| Crystal | Symmetry | System | Method | Remark | Highest Γ-point phonon frequency [cm^-1] |
|---|---|---|---|---|---|
| C20H14F4O4 | P-1, triclinic | at a pressure of 2 GPa | r2SCAN+D3(BJ) | without LO-TO splitting | 3276 |
| CdTa2Mo | P4/mmm | - | PBEsol | without LO-TO splitting | 228 |